First-principles data

gaseous Zr(OEt)4, name: tetraethoxozirconium by ωB97M-V//ωB97X-D3(BJ) (remark: not checked against measurements) => vertical ionization energy 9.49 eV, adiabatic ionization energy 8.73 eV
an adlayer of CH3C on Si-terminated CoSi2(111), 1.12 nm² cell by rev-vdW-DF2 (remark: not checked against measurements; lies above a mixture of thinner and denser layers in rev-vdW-DF2) => mean formation energy per adsorbate (1.8 per nm², against CH4(g) and H2(g)) 2.44 eV
the reaction tmm* → CH2C(CH)CH2* + H* on Mo(111), tmm: trimethylenemethane by optB88-vdW//rev-vdW-DF2 (remark: the same calculation in rev-vdW-DF2 missed its lab check) => activation barrier from the adsorbed reactant 0.95 eV
defect complex of an oxygen vacancy and an added nitrogen atom near the a-SiO2/a-InGaZnO4 heterointerface, 0.3 Å into the amorphous SiO2 from interface 1 by hybrid DFT (HSE06) (remark: one site in one model; this method missed its lab check) => isotropic O-17 hyperfine coupling of the atom with the most spin (charge state +2) -44.9 MHz